vdW-DF2 predicts that Ba3Sr3SnGeO2 [R-3m] (remark: doubtful: the cell and its end members may not have kept one structure) has an enthalpy of mixing ΔH_mix from the R-3m end members Ba3Sr3Sn2O2 and Ba3Sr3Ge2O2 of 2.553 meV/atom.